{"formula": "Rh6AsP3", "sg": "Fmm2", "xc": "vdW-DF-cx", "density of states within about 0.4 eV of the Fermi level [states/eV per atom]": 0.576}
{"formula": "HfZr2S2Se2Te2", "sg": "#8", "xc": "HSE06+D3(BJ)", "density of states within about 0.4 eV of the Fermi level [states/eV per atom]": 0.134, "energy of mixing from Hf3S2Se2Te2 and Zr3S2Se2Te2 in the C2/m structure [meV/atom]": -3.806}
{"formula": "LaCoAgSi2", "sg": "F222", "xc": "PBEsol", "density of states within about 0.4 eV of the Fermi level [states/eV per atom]": 0.678, "spin polarisation near the Fermi level [%]": -34.06, "highest zone-centre vibration of the computed cell [cm⁻¹]": 353.0, "largest spin moment on one atom [μB]": 1.004, "energy of mixing from LaAg2Si2 and LaCo2Si2 in the I4/mmm structure [meV/atom]": 148.4}
{"formula": "La3Y3Bi3Te2Se", "sg": "#8", "xc": "HSE06", "density of states within about 0.4 eV of the Fermi level [states/eV per atom]": 0.389, "energy of mixing from LaYBiTe and LaYBiSe in the R3m structure [meV/atom]": 6.902}
{"formula": "NbRh2Sn", "sg": "#139", "xc": "optPBE-vdW", "density of states within about 0.4 eV of the Fermi level [states/eV per atom]": 0.692}
{"formula": "HfMoCN", "sg": "#157", "xc": "r2SCAN+SOC", "density of states within about 0.4 eV of the Fermi level [states/eV per atom]": 0.412}
{"formula": "D022 TaAl3", "sg": "I4/mmm", "xc": "PBEsol", "density of states within about 0.4 eV of the Fermi level [states/eV per atom]": 0.190, "highest zone-centre vibration of the computed cell [cm⁻¹]": 361.8}
{"formula": "GeAs", "sg": "C2/m", "xc": "HSE06+D3(BJ)", "density of states within about 0.4 eV of the Fermi level [states/eV per atom]": 0.040}
{"formula": "CrHfAs2", "sg": "#164", "xc": "AM05", "density of states within about 0.4 eV of the Fermi level [states/eV per atom]": 0.486, "largest spin moment on one atom [μB]": 2.814}
{"formula": "LaAu2ZnCd", "sg": "#22", "xc": "PBEsol", "density of states within about 0.4 eV of the Fermi level [states/eV per atom]": 0.506, "highest zone-centre vibration of the computed cell [cm⁻¹]": 170.0, "energy of mixing from LaAu2Zn2 and LaAu2Cd2 in the I4/mmm structure [meV/atom]": 18.29}
{"formula": "SnIn4Te7", "sg": "#164", "case": "lattice fixed to that of SnSb4Te7", "xc": "r2SCAN", "density of states within about 0.4 eV of the Fermi level [states/eV per atom]": 0.301}
{"formula": "HfTi5Mo2Ga4", "sg": "#12", "xc": "optB88-vdW", "density of states within about 0.4 eV of the Fermi level [states/eV per atom]": 0.624}
{"formula": "GeTe2", "sg": "P21/c", "xc": "LDA", "density of states within about 0.4 eV of the Fermi level [states/eV per atom]": 0.303}
{"formula": "BaAu5", "sg": "P6/mmm", "xc": "HSE12s", "density of states within about 0.4 eV of the Fermi level [states/eV per atom]": 0.360, "highest zone-centre vibration of the computed cell [cm⁻¹]": 151.2}
{"formula": "Hf2GaN", "sg": "#8", "xc": "HSE06", "density of states within about 0.4 eV of the Fermi level [states/eV per atom]": 0.276}
{"formula": "B2 NiMn", "xc": "r2SCAN", "density of states within about 0.4 eV of the Fermi level [states/eV per atom]": 0.496, "spin polarisation near the Fermi level [%]": -37.56, "largest spin moment on one atom [μB]": 3.865}